At the HSE06 on r²SCAN geometries level, a Ga atom (bonded to 5 O; 3.95 Å from the defect) at an O vacancy (charge +2; the missing O was bonded to 2 In, 1 Ga and 1 Zn; nearest metals Zn at 1.8 Å, Ga at 2.5 Å, In at 2.6 Å, In at 2.7 Å and Zn at 3.5 Å) in amorphous 4:2:3 indium-gallium-zinc oxide (remark: such values missed their lab check; a learned potential made the glass; the structure isn't a minimum in HSE06) shows a ⁷¹Ga quadrupolar coupling constant C_Q of 17.9 MHz.

According to HSE06 on r²SCAN geometries, a Ga atom (bonded to 4 O and 1 H; to 5 O without the defect; 1.87 Å from the defect) at an O vacancy holding one H (charge +1; as H on metal; the missing O was bonded to 3 Ga; nearest metals Ga at 1.8 Å, Ga at 2.0 Å, Ga at 2.3 Å, Ga at 3.3 Å and Zn at 3.4 Å) in amorphous Ga-Zn-O with Ga:Zn = 2:1 (remark: such values missed their lab check; a learned potential made the glass) has a ⁷¹Ga quadrupolar coupling constant C_Q of 24.5 MHz.

According to LAK on r²SCAN geometries, a Ga atom (bonded to 4 O; 2.50 Å from the defect) at interstitial H (charge -1; as H on metal; nearest metals Ga at 1.5 Å, Zn at 2.3 Å, Ga at 2.5 Å, Ga at 2.9 Å and Zn at 3.0 Å) in InGaZnO4 in the amorphous state (remark: such values missed their lab check; a learned potential made the glass; the structure isn't a minimum in HSE06; usually not the lowest form at this charge) has a ⁷¹Ga quadrupolar coupling constant C_Q of -23.5 MHz.

At the r²SCAN level, a Ga atom (bonded to 4 O; 2.88 Å from the defect) at interstitial H (charge -1; as H on metal; nearest metals Ga at 1.6 Å, Zn at 1.8 Å, Zn at 2.8 Å, Ga at 2.9 Å and Ga at 2.9 Å) in amorphous Ga-Zn-O with Ga:Zn = 1:2 (remark: such values missed their lab check; a learned potential made the glass; usually not the lowest form at this charge; the sign means little, as η is near 1) shows a ⁷¹Ga quadrupolar coupling constant C_Q of 10.9 MHz and a quadrupolar asymmetry of 0.97.